Simulation summary

crystal  symmetry  system  method  μ(Cd) in the lowest-energy state [μ_B]  ground-state relaxation volume [Å³]  d_min(Cd-Ta) in the lowest-energy configuration [Å]  d_min(Cd-Al) in the lowest-energy configuration [Å]
hexagonal Ta2AlC  P6_3/mmc, no. 194  interstitial cadmium (Cd_i) diffusion  r2SCAN  0  16.7  2.88  3.02